First-principles data

Compound & Symmetry & Case & Theory & Computed smallest valence-to-conduction band gap at the same k-point [eV] \\
\hline
WMo$_{3}$O$_{12}$ & Cm & -1.2% isotropic strain within the (001) plane & LDA+U & 1.121 \\